First-principles data

- Ge2TeSe in Pmc21, no. 26, ε_biax = +2.4% in the (001) plane: GW (G₀W₀@PBE) calculated minimum direct band gap 0.957 eV
- K2SnBr6 in P21/c: DFT-PBEsol cell volume per atom 32.5 Å³ per atom